DFT results

Compound	System	Method	Restoring force on the copper atom at t = 10.49 fs [eV/Å]	Restoring force on the copper atom at t = 22.53 fs [eV/Å]	Restoring force on the copper atom at t = 35.57 fs [eV/Å]	Restoring force on the copper atom at t = 47.34 fs [eV/Å]	Restoring force on the copper atom at t = 62.7 fs [eV/Å]	Restoring force on the copper atom at t = 79.8 fs [eV/Å]
initially bare Cu(111), then modified (added O: 13.7 per nm²)	recoil ejection of Cu from the surface, kick along the outward normal to the Cu atom, which has 4 Cu-Cu and 2 Cu-O bonds to the surface and lies 0.93 Å below the highest atom, 0.66 nm² cell at 0 K, one trajectory after a recoil of 7.974 eV	r2SCAN molecular dynamics	2.73	1.77	1.52	1.44	1.81	1.90